* Ca3Pd7As4 (C2/m): r2SCAN optical absorption per unit volume of a small spherical particle in water between 400 and 700 nm 20 μm²/μm³, optical absorption per unit volume of a small spherical particle in water between 700 and 1350 nm 7.6 μm²/μm³